{"compound": "NbSeS", "space_group": "P-6m2", "method": "rev-vdW-DF2", "enthalpy of formation [eV/atom]": -1.04}
{"compound": "Sr3Fe2O5I2", "space_group": "I4/mmm", "method": "PBE+D3(BJ)", "DOS within ~0.4 eV of EF [states/eV per atom]": 0.340, "DOS spin polarization near EF [%]": -24.29, "maximum spin magnetic moment on a single atom [Bohr magnetons]": 3.296}
{"compound": "Br6GeK2", "space_group": "No. 128", "method": "r2SCAN meta-GGA", "CBM effective mass [mₑ]": 0.48}
{"compound": "O8Ti3V", "space_group": "No. 8", "system": "(001) in-plane biaxial strain of -0.5%", "method": "DFT (PBE)", "magnetic moment per atom [μ_B/atom]": 0.08}